Simulation summary

compound  symmetry  functional  result
TaIr5Ga4  P4/mmm, No. 123  r2SCAN meta-GGA  unscreened plasma energy of free electrons 5.43 eV; least unscreened plasma energy over polarisations 5.03 eV; lowest plasmon 22.14 eV; sunlight absorbed by an opaque piece 44 %; daylight through a 10 nm film 28 %; width of hyperbolic range 0.00 eV
YIn2  P6/mmm, No. 191  r2SCAN meta-GGA  unscreened plasma energy of free electrons 4.68 eV; least unscreened plasma energy over polarisations 4.24 eV; lowest plasmon 12.76 eV; sunlight absorbed by an opaque piece 40 %; daylight through a 10 nm film 18 %; width of hyperbolic range 0.00 eV
Mg6IrCu5  Cmmm, No. 65  r2SCAN meta-GGA  unscreened plasma energy of free electrons 6.42 eV; least unscreened plasma energy over polarisations 6.19 eV; lowest plasmon 14.09 eV; plasmonic quality −ε1/ε2 at 633 nm 1.1; sunlight absorbed by an opaque piece 22 %; daylight through a 10 nm film 28 %
SrPdGaGe2  I-4m2, No. 119  r2SCAN meta-GGA  unscreened plasma energy of free electrons 4.24 eV; least unscreened plasma energy over polarisations 3.60 eV; lowest plasmon 14.05 eV; sunlight absorbed by an opaque piece 44 %; daylight through a 10 nm film 23 %; width of hyperbolic range 0.00 eV
Sc4Pd5Au  C2/m, No. 12  r2SCAN meta-GGA  unscreened plasma energy of free electrons 4.14 eV; least unscreened plasma energy over polarisations 3.57 eV; lowest plasmon 10.66 eV; plasmonic quality −ε1/ε2 at 633 nm 0.11; sunlight absorbed by an opaque piece 42 %; daylight through a 10 nm film 37 %
Co4Al5Si  C2/m  r2SCAN meta-GGA  unscreened plasma energy of free electrons 4.33 eV; least unscreened plasma energy over polarisations 3.83 eV; lowest plasmon 18.93 eV; plasmonic quality −ε1/ε2 at 633 nm 0.38; sunlight absorbed by an opaque piece 43 %; daylight through a 10 nm film 43 %
Y2Ni5Zn5  Pmmm, No. 47  r2SCAN meta-GGA  unscreened plasma energy of free electrons 4.73 eV; least unscreened plasma energy over polarisations 3.27 eV; lowest plasmon 13.06 eV; plasmonic quality −ε1/ε2 at 633 nm 0.56; sunlight absorbed by an opaque piece 35 %; daylight through a 10 nm film 36 %
Ta5W  C2/m, No. 12  r2SCAN meta-GGA  unscreened plasma energy of free electrons 7.13 eV; least unscreened plasma energy over polarisations 5.94 eV; lowest plasmon 23.16 eV; plasmonic quality −ε1/ε2 at 633 nm 0.09; sunlight absorbed by an opaque piece 35 %; daylight through a 10 nm film 33 %
Ta4MnCo  I422, No. 97  r2SCAN meta-GGA  unscreened plasma energy of free electrons 3.23 eV; least unscreened plasma energy over polarisations 3.03 eV; lowest plasmon 20.66 eV; plasmonic quality −ε1/ε2 at 633 nm 0.11; sunlight absorbed by an opaque piece 38 %; daylight through a 10 nm film 18 %
Ti5In2C3  R-3m  r2SCAN meta-GGA  unscreened plasma energy of free electrons 3.38 eV; least unscreened plasma energy over polarisations 1.47 eV; lowest plasmon 15.72 eV; sunlight absorbed by an opaque piece 48 %; daylight through a 10 nm film 24 %; width of hyperbolic range 0.00 eV
Sc2GaAl3  Fmmm  r2SCAN meta-GGA  unscreened plasma energy of free electrons 4.33 eV; least unscreened plasma energy over polarisations 3.69 eV; lowest plasmon 15.04 eV; plasmonic quality −ε1/ε2 at 633 nm 0.01; sunlight absorbed by an opaque piece 43 %; daylight through a 10 nm film 24 %
Y6PdAs2Se3  C2/m, No. 12  r2SCAN meta-GGA  unscreened plasma energy of free electrons 2.48 eV; least unscreened plasma energy over polarisations 1.94 eV; lowest plasmon 15.85 eV; sunlight absorbed by an opaque piece 57 %; daylight through a 10 nm film 61 %; width of hyperbolic range 0.00 eV
Y2NiAuGa4  Amm2  r2SCAN meta-GGA  unscreened plasma energy of free electrons 3.51 eV; least unscreened plasma energy over polarisations 2.80 eV; lowest plasmon 14.07 eV; sunlight absorbed by an opaque piece 45 %; daylight through a 10 nm film 21 %; width of hyperbolic range 0.00 eV
BaMg3Zn2  C2/m, No. 12  r2SCAN meta-GGA  unscreened plasma energy of free electrons 4.12 eV; least unscreened plasma energy over polarisations 2.73 eV; lowest plasmon 9.89 eV; plasmonic quality −ε1/ε2 at 633 nm 0.65; sunlight absorbed by an opaque piece 29 %; daylight through a 10 nm film 28 %
Ca6Mg7  R-3m  r2SCAN meta-GGA  unscreened plasma energy of free electrons 4.26 eV; least unscreened plasma energy over polarisations 4.18 eV; lowest plasmon 9.67 eV; plasmonic quality −ε1/ε2 at 633 nm 3.0; sunlight absorbed by an opaque piece 18 %; daylight through a 10 nm film 56 %
Ir2Zn6Ga  C2/m, No. 12  r2SCAN meta-GGA  unscreened plasma energy of free electrons 5.58 eV; least unscreened plasma energy over polarisations 4.73 eV; lowest plasmon 15.80 eV; sunlight absorbed by an opaque piece 41 %; daylight through a 10 nm film 25 %; width of hyperbolic range 0.00 eV
Sr3NiFe2O9  P-3m1, No. 164  r2SCAN+U  unscreened plasma energy of free electrons 2.37 eV; least unscreened plasma energy over polarisations 2.23 eV; lowest plasmon 4.24 eV; width of clear window above plasmon 0.00 eV; sunlight absorbed by an opaque piece 61 %; daylight through a 10 nm film 60 %
Er2Os3Ga10  P4/mbm, No. 127  r2SCAN meta-GGA  unscreened plasma energy of free electrons 1.44 eV; lowest plasmon 16.95 eV; sunlight absorbed by an opaque piece 52 %; daylight through a 10 nm film 24 %; width of hyperbolic range 0.00 eV; mean interband ε2 from 800 to 2500 nm 22
Hf2CrCo3  R-3m, No. 166  r2SCAN meta-GGA  unscreened plasma energy of free electrons 3.43 eV; lowest plasmon 18.01 eV; plasmonic quality −ε1/ε2 at 633 nm 0.03; sunlight absorbed by an opaque piece 39 %; daylight through a 10 nm film 16 %; width of hyperbolic range 0.00 eV
YbCuW2O8  P2/c, No. 13  r2SCAN meta-GGA  unscreened plasma energy of free electrons 0.50 eV; least unscreened plasma energy over polarisations 0.32 eV; lowest plasmon 0.40 eV; width of clear window above plasmon 0.16 eV; sunlight absorbed by an opaque piece 81 %; daylight through a 10 nm film 77 %
ScTaAl2  P4/mmm  r2SCAN meta-GGA  unscreened plasma energy of free electrons 4.09 eV; least unscreened plasma energy over polarisations 2.73 eV; lowest plasmon 16.98 eV; sunlight absorbed by an opaque piece 43 %; daylight through a 10 nm film 23 %; width of hyperbolic range 0.00 eV
HfNi3Ga2  P6_3/mmc, No. 194  r2SCAN meta-GGA  unscreened plasma energy of free electrons 4.05 eV; least unscreened plasma energy over polarisations 2.86 eV; lowest plasmon 14.99 eV; sunlight absorbed by an opaque piece 44 %; daylight through a 10 nm film 27 %; width of hyperbolic range 0.00 eV
Ba4Pd2Ag5  P2/m, No. 10  r2SCAN meta-GGA  unscreened plasma energy of free electrons 3.16 eV; least unscreened plasma energy over polarisations 2.68 eV; lowest plasmon 7.23 eV; plasmonic quality −ε1/ε2 at 633 nm 0.09; sunlight absorbed by an opaque piece 50 %; daylight through a 10 nm film 42 %
BaMg2AgGe  I4mm, No. 107  r2SCAN meta-GGA  unscreened plasma energy of free electrons 3.92 eV; least unscreened plasma energy over polarisations 3.73 eV; lowest plasmon 10.20 eV; sunlight absorbed by an opaque piece 48 %; daylight through a 10 nm film 22 %; width of hyperbolic range 0.00 eV
Ba2PtZn  Amm2, No. 38  r2SCAN meta-GGA  unscreened plasma energy of free electrons 3.07 eV; least unscreened plasma energy over polarisations 2.52 eV; lowest plasmon 6.27 eV; plasmonic quality −ε1/ε2 at 633 nm 0.52; sunlight absorbed by an opaque piece 48 %; daylight through a 10 nm film 45 %
Y3PtAl3Si2  P-62m, No. 189  r2SCAN meta-GGA  unscreened plasma energy of free electrons 3.22 eV; least unscreened plasma energy over polarisations 2.87 eV; lowest plasmon 15.21 eV; sunlight absorbed by an opaque piece 50 %; daylight through a 10 nm film 21 %; width of hyperbolic range 0.00 eV
Ba2Ag3Au4In  P-4m2, No. 115  r2SCAN meta-GGA  unscreened plasma energy of free electrons 4.14 eV; least unscreened plasma energy over polarisations 2.74 eV; lowest plasmon 7.49 eV; plasmonic quality −ε1/ε2 at 633 nm 0.61; sunlight absorbed by an opaque piece 37 %; daylight through a 10 nm film 31 %
Ti3PdC  Cmcm  r2SCAN meta-GGA  unscreened plasma energy of free electrons 2.61 eV; least unscreened plasma energy over polarisations 1.71 eV; lowest plasmon 14.00 eV; plasmonic quality −ε1/ε2 at 633 nm 0.17; sunlight absorbed by an opaque piece 43 %; daylight through a 10 nm film 30 %
PrNiGa  Pnma, No. 62  r2SCAN meta-GGA  unscreened plasma energy of free electrons 2.87 eV; least unscreened plasma energy over polarisations 2.76 eV; lowest plasmon 13.61 eV; sunlight absorbed by an opaque piece 44 %; daylight through a 10 nm film 22 %; width of hyperbolic range 0.00 eV
perovskite calcium ruthenium trioxide  -  r2SCAN meta-GGA  unscreened plasma energy of free electrons 2.51 eV; least unscreened plasma energy over polarisations 2.42 eV; lowest plasmon 1.36 eV; width of clear window above plasmon 0.54 eV; sunlight absorbed by an opaque piece 67 %; daylight through a 10 nm film 70 %
Tb2MnGa6  Fm-3m, No. 225  r2SCAN meta-GGA  unscreened plasma energy of free electrons 4.46 eV; lowest plasmon 14.46 eV; sunlight absorbed by an opaque piece 44 %; daylight through a 10 nm film 19 %; mean interband ε2 from 800 to 2500 nm 27
Sr3Fe2ScO9  P-3m1, No. 164  r2SCAN+U  unscreened plasma energy of free electrons 2.23 eV; sunlight absorbed by an opaque piece 73 %; daylight through a 10 nm film 68 %; width of hyperbolic range 0.00 eV; mean interband ε2 from 800 to 2500 nm 5.2